When the HCl-assisted H2O2 oxidation of the Si-Si bond of the Si model cluster SiH2F-SiH3 in aqueous solution (3 additional explicit water molecules, 1 M preassociated etchant, single-step oxidation) is calculated with r2SCAN-D4/SMD//B3LYP-D4 (remark: this method missed its lab check; the change with temperature is unreliable), the log10 of the Eyring rate constant per bond (s⁻¹) at 80 °C and 1 M preassociated etchant is 3.2.

We ran r2SCAN meta-GGA on an O atom (bonded to 2 In and 1 Zn; 2.97 Å from the defect) at an O vacancy (charge +2; the missing O was bonded to 1 In and 3 Zn; nearest metals Zn at 2.5 Å, In at 2.8 Å, Zn at 2.9 Å, Zn at 3.0 Å and Zn at 3.1 Å) in a-In-Zn-O (cation ratio In:Zn = 1:2) (remark: not checked against measurements; a learned potential made the glass; without the cell's charged background, about 0.2 eV higher per unit of positive charge; with the core hole its sign may differ) and found that its ΔEB(O 1s, initial state) with respect to the pristine-film O average is 0.25 eV and its initial-state contribution to the O 1s binding energy shift, referenced to the same atom with no defect present is 0.33 eV.

We ran PBEsol ΔSCF on r2SCAN+rVV10 geometries on a surface Al atom (bonded to 3 N, and to Co of the adsorbate; 0.1 Å above the adsorbate-free surface's top heavy atom) beside reacted dicobalt hexacarbonyl tert-butylacetylene (rearranged) on bare (10-10) face of AlN (surface concentration Γ = 0.59 nm⁻²) (remark: its lab check passed, but had no case like this; its calibration, in a metal, may not carry over; other products may be lower) and found that its Al 2p3/2 BE (vs. E_vac of the adsorbate-free surface, one-point calibration to experiment) is 78.47 eV.

We ran rev-vdW-DF2 on the reaction AlH3(N(CH3)3)* → AlH3* + N(CH3)3* on Al-terminated γ-TiAl(110) precovered with 7.3 Br per nm² (1.37 nm² cell) (remark: this method missed its lab check on clean surfaces' barriers; the surface itself rearranges; the layer rearranges into a lower form than its reference; an adsorbed state may be short-lived; it may split as it lands; the layer has a lower arrangement that the search missed; the barrier may be too high, as the path starts above the reactants' lowest state; the saddle has no imaginary mode on a rigid slab; counts from the reactant's rearranged layer; the top may be too high, as its layer is in a higher form than the reactant's; may include a further rebuilding of the surface) and found that its ETS − EIS, with the adsorbed reactant as initial state is 1.07 eV.

When the homogeneous gas-phase silylation step ReCl5 + SiH2Cl2 → Re(SiHCl2)Cl4 + HCl is calculated with ωB97X-D3(BJ) (remark: an atom bridges the metal and another atom in the product), the reaction entropy change ΔS at 298 K and a pressure of 1 bar is -7.1 J/(mol K) and the ΔZPE of reaction is -5.4 kJ mol⁻¹.

When a C atom (in C2H6N; bonded to 3 H and N; one of 2 alike) of the adsorbed product of the step SiMe3(NMe2) → SiMe3* + NMe2* on uncovered (0001) face of rhenium (surface concentration Γ = 0.95 nm⁻²) is calculated with PBEsol ΔSCF on r2SCAN+rVV10 geometries (remark: not checked against measurements; the product may have lower forms), the core-level C 1s binding-energy shift (relative to C bonded to 3 H and N in gaseous SiMe3(NMe2), after adding the adsorbate-free surface's work function) is -0.84 eV.

We ran r2SCAN meta-GGA on an ordered substitutional alloy with Mn occupying 1/8 of the Ga sites in gallium arsenide (GaAs) (space group F-43m, cubic) (neutral Ga7MnAs8 supercell, space group F-43m, uniaxial tension along [111], all other stress components relaxed) and found that its stored elastic energy at 1% elongation is 0.9 meV per atom, its stored elastic energy at 2.5% elongation is 4.9 meV per atom, its stored elastic energy at 5% elongation is 19.0 meV per atom, its stored elastic energy at 7.5% elongation is 41.6 meV per atom, its stored elastic energy at 10% elongation is 71.9 meV per atom and its stored elastic energy at 12.5% elongation is 108.6 meV per atom.

When a Ga atom (bonded to 4 O; 2.89 Å from the defect) at interstitial H (charge -1; as H on metal; nearest metals Ga at 1.6 Å, Ga at 2.0 Å, Ga at 2.7 Å, Ga at 2.9 Å and Ga at 2.9 Å) in Ga2O3 with an amorphous structure is calculated with HSE06 on r2SCAN geometries (remark: such values missed their lab check; a learned potential made the glass; usually not the lowest form at this charge), the ⁷¹Ga quadrupolar coupling constant C_Q is -17.7 MHz.

When the breaking of the Si–O bond of Si(CH3)2–O by HF in aqueous solution, in the Si(CH3)2O(SiH2O) ring representing a low-k organosilicate (microsolvated by 3 extra waters, 1 mol/L etchant, associative route) is calculated with ωB97M-V/SMD//B3LYP-D4 (remark: this method missed its lab check; a structure keeps a stray imaginary mode), the gas-phase electronic contribution to the activation free energy at 25 °C is -8.3 kJ mol⁻¹, the contribution of implicit solvation to the free energy of activation at 25 °C is -3.6 kJ mol⁻¹, the ΔZPVE term in ΔG‡ (25 °C) is 0.7 kJ mol⁻¹, the thermal enthalpy term in the activation free energy at 25 °C is 1.7 kJ mol⁻¹ and the entropic barrier −TΔS‡ at 25 °C is 45.7 kJ mol⁻¹.

We ran DFT (PBEsol) on the band of the Hf-O stretch of O bonded to C and Hf (the lower in wavenumber of 2 such; one mode per cell) at the reacting site after the step O-H* + Hf(OEt)4 → O-Hf(OEt)3* + EtOH on α-cristobalite SiO2(101) surface with 4.9 single silanol groups per nm² (A_cell = 1.6 nm²) (remark: not checked against measurements; the product may have lower forms) and found that its out-of-plane IR intensity per cell is 9.6 km/mol.

When a pair made of S on the O site and Ag on the Zn site in wurtzite ZnO (space group P63mc, hexagonal) (global-minimum configuration found for each charge state) is calculated with HSE06 hybrid DFT (remark: its two charges lie on unlike sites or axes; not checked against measurements), the CTL (0/-1) referenced to the valence band edge, cell volume changed hydrostatically by -1.5% is 1.568 eV, the CTL (0/-1) referenced to the valence band edge, cell volume changed hydrostatically by +1.5% is 1.576 eV, the CTL (0/-1) referenced to the valence band edge, -2% in-plane biaxial strain on (001) is 1.355 eV, the CTL (0/-1) referenced to the valence band edge, +2% in-plane biaxial strain on (001) is 1.745 eV, the (0/-1) charge transition level above the VBM at -1% strain under uniaxial stress along [100], most favorable defect orientation is 1.526 eV and the (0/-1) charge transition level above the VBM at +1% strain under uniaxial stress along [100], most favorable defect orientation is 1.579 eV.

When the etch step (*Ge)2(*SiCl)GeCl → the surface without it + GeCl2(g) (GeCl2 leaving, with its neighbour's Cl) on Si0.5Ge0.5(100)(2×1) with one Cl per dimer atom (site Ge initially bonded to Cl (2.16 Å), Ge (2.44 Å), Ge (2.45 Å) and Si (2.47 Å), 1.22 nm² cell) is calculated with r2SCAN+rVV10 (remark: this method missed its lab check on barriers; for the first to leave a perfect terrace; no saddle was found; one random arrangement of the alloy), the activation energy is 4.74 eV.

We ran r2SCAN meta-GGA on a Zn atom (bonded to 4 O; 2.96 Å from the defect) at interstitial H (charge -1; as H on metal; nearest metals Zn at 1.7 Å, Zn at 1.8 Å, Zn at 2.7 Å, Zn at 3.0 Å and Zn at 3.3 Å) in a-Ga-Zn-O (cation ratio Ga:Zn = 1:2) (remark: not checked against measurements; a learned potential made the glass; usually not the lowest form at this charge; includes a lasting rearrangement of the glass; without the cell's charged background, about 0.2 eV higher per unit of positive charge; with the core hole its sign may differ) and found that its ΔEB(Zn 1s, initial state) with respect to the pristine-film Zn average is -0.29 eV and its initial-state contribution to the Zn 1s binding energy shift, referenced to the same atom with no defect present is 0.25 eV.

We ran rev-vdW-DF2 on the reaction Hf(N(CH3)2)2Cp(NH)* → Hf(N(CH3)2)2(Cp)* + NH* on Hf/N-terminated HfN(100) (remark: this method puts whole depositions too far uphill) and found that its reaction energy E_rxn, non-interacting separate adsorbates is 1.46 eV.

We ran r2SCAN+rVV10 on the ligand transfer O* + BF3 → O-BF2* + F*, which hands F to a top Zr atom (originally bonded to 6 O) on ZrO2(-111) (monoclinic phase, bare surface) (A = 1.33 nm² per surface cell) (remark: the saddle covers only a later part of the step) and found that its atomic charge of the reacting Zr atom at the transition state from Bader analysis is 2.69 e, its atomic charge of the reacting O atom at the transition state from Bader analysis is -1.54 e, its atomic charge of the reacting B atom at the transition state from Bader analysis is 2.48 e and its atomic charge of the reacting F atom at the transition state from Bader analysis is -0.75 e.

We ran r2SCAN meta-GGA on an O atom (bonded to 2 In and 1 Zn at 1.95 to 2.08 Å) in amorphous InGaZnO_x (In/Ga/Zn molar ratio 2/3/1) (quenched sample no. 4, free of defects) (remark: such values missed their lab check; a learned potential made the glass) and found that its C_Q(¹⁷O) is 3.47 MHz and its asymmetry ηQ of the quadrupole coupling tensor is 0.67.

When solid Re(C6H5O)(CO)3 (C6H5O has SMILES [O-]C=C1C=CC=C1) (molecular crystal, space group P21/c, 4 formula units per primitive cell) is calculated with rev-vdW-DF2 (remark: this method missed its lab check on differences between like compounds; this functional's sublimation energies depend on the pseudopotentials), the electronic energy change on sublimation (no vibrational terms) is 107.4 kJ mol⁻¹, the ΔH_subl at T = 298 K is 101.4 kJ mol⁻¹, the energy required to separate the crystal into isolated molecules frozen at their crystal geometry is 109.2 kJ mol⁻¹ and the negative of the intramolecular strain energy in the crystal is -1.9 kJ mol⁻¹.

We ran HSE06 on r2SCAN geometries on an H atom (neighbours Zn at 1.70 Å (which has 3 O), Zn at 1.79 Å (4 O); nearest O at 2.50 and 2.61 Å) at an O vacancy with one H 2.4 Å away (charge -1; as H on metal; the missing O was bonded to 1 In and 3 Zn; the metals nearest to the vacant site are In at 1.7 Å, Zn at 1.8 Å, Zn at 2.0 Å, Zn at 2.3 Å and In at 3.3 Å) in a-In-Zn-O (cation ratio In:Zn = 1:3) (remark: such values missed their lab check, which had only other elements; a learned potential made the glass; it may ionize in a larger cell; metals trap two of the electrons, and in HSE06 such forms are almost never as stable as charge +1; the sign means little, as η is near 1) and found that its ²H quadrupole coupling C_Q (eQV_zz/h) is -0.032 MHz and its asymmetry ηQ of the quadrupole coupling tensor is 0.96.

When a free-standing 2.29 nm thick (110) film of PtAl2 (space group Fm-3m) (11 atomic layers, 300 K, current along [1-10]) is calculated with RPBE on rescaled r2SCAN geometries (remark: not checked against measurements), the width-normalized ballistic conductance at ΔEF = -0.2 eV is 19.9 G₀/nm, the width-normalized ballistic conductance at ΔEF = -0.1 eV is 20.5 G₀/nm, the width-normalized ballistic conductance at ΔEF = +0.1 eV is 20.3 G₀/nm and the width-normalized ballistic conductance at ΔEF = +0.2 eV is 20.7 G₀/nm.

When the reaction Cu(PMe3)* + I* → Cu vacancy + CuI(PMe3)(g) at a top Cu atom (originally bonded to 3 I) on CuI (110) (A = 1.52 nm² per surface cell) is calculated with ωB97M-V//r2SCAN+rVV10 (remark: not checked against measurements; includes a rearrangement of the surface; the vacancy's form may be peculiar to r2SCAN+rVV10), the desorption energy (E_des) of the etch product is 3.08 eV.

When the aqueous cleavage of the Si-O bond of Si(C(CH3)3)(CH3)2-OSiH3 (a cluster model of a silylated oxide or low-k film) by water (helped by H3PO4) (3 further explicit waters, etchant at 1 mol/L, direct path with no adduct) is calculated with r2SCAN-D4/SMD//B3LYP-D4 (remark: this method missed its lab check), the effective activation Gibbs energy at 25 °C (maximum rise above the lowest preceding minimum, reactants included) is 124.0 kJ mol⁻¹ and the log10 of the per-bond transition state theory rate in s⁻¹ at 25 °C in 1 M etchant is -8.9.

When the aqueous equilibrium [Ru(C5H7O2)(H2O)4]²⁺ + C5H7O2⁻ ⇌ [Ru(C5H7O2)2(H2O)2]⁺ + 2 H2O (ligand, in any protonation state: acetylacetonate) is calculated with r2SCAN-D4/SMD//B3LYP-D4 with no outer waters (remark: the same calculation in ωB97M-V/SMD missed its lab check; the method's mean absolute error on like measurements is 10.1 log units), the decadic logarithm of the complexation constant at 25 °C is 26.2.

When Si2H6* dissociation into SiH3SiH2* and H* on Si-terminated TaSi2(10-12) with 9.2 preadsorbed Cl atoms per nm² (lateral cell area: 1.53 nm²) is calculated with rev-vdW-DF2 (remark: this method missed its lab check on clean surfaces' barriers; the surface itself rearranges; the layer rearranges into a lower form than its reference; it may split as it lands; the layer has a lower arrangement that the search missed; counts from the reactant's rearranged layer; the top may be too high, as its layer is in a higher form than the reactant's; may include a further rebuilding of the surface; the layer is metastable; no saddle was found on the path), the maximum energy along the proposed reaction path, relative to the adsorbed reactant is 1.55 eV.

We ran DD-RSH-CAM on the Au interstitial in zircon (ZrSiO4) (remark: a lower state may be missing; the guest may have taken a host atom's site; the carriers may be the host's own; a further charge may be stable; this method missed its lab check) and found that its lower end of the stable charge-state range is -1 e.